Crystal; Space group; System; Functional; Remark; Result
rhombohedral BaCu₂In; R-3m; (11-20) face, d_slab = 4.5 Å; HISS+SOC; -; workfunction 3.0 eV
tetragonal BaPbAl₄S₈; P422; -; PET-MAD-S 1.6 (machine-learned potential); -; "vt (polycrystal) 2.554 km s⁻¹; Debye temperature from elastic wave velocities 290.6 K"
tetragonal Ga₄BAs₅; I-4; selenium atom occupying an arsenic lattice site (SeAs) (next to 4 Ga), 1-in-15 replacement; HSE06; doubtful: it includes the strain energy of another functional's geometry; ΔE_sub 1.0 eV
Co2MoSi3; R3m; (11-20) surface, 5.7 Å film; PBEsol; doubtful; workfunction 4.6 eV